PBEsol+DMFT gives MnGaGe (No. 139) a largest long-lived d-shell local moment in the paramagnetic state of 2.369 μ_B and an instantaneous d-shell moment (maximum over sites) of 2.878 μ_B.
PBEsol+DMFT gives the (001) MnFeGe surface (No. 62) (11.2 Å film) a largest long-lived d-shell local moment in the paramagnetic state of 3.497 μ_B and an instantaneous d-shell moment (maximum over sites) of 3.648 μ_B.